Simulation summary

crystal	symmetry	case	method	remark	enthalpy of formation [eV atom⁻¹]
ScNi₃Si₂	P6/mmm	-	BEEF-vdW	-	-0.66
PtNi₆Ge	P-6m2	in the ferromagnetic phase	rMS-RPBEl	doubtful: it includes the strain energy of another functional's geometry	-0.15
MoWRu₂Ni₄Si₁₀	C2	-	MACE-MPA-0 (machine-learned potential)	-	-0.24
RhCo₃	P-6m2	-	DFT-PBEsol	-	0.07